Formula	System	Method	Remark	Adsorption energy (negative if bound) [eV]	Adsorption energy (against half a free H2 molecule) [eV]
atomic H adsorbed on bare Rh(111)	coverage 1.01 per nm²	vdW-DF2	the same calculation in r2SCAN+rVV10 missed its lab check	-2.66	-0.21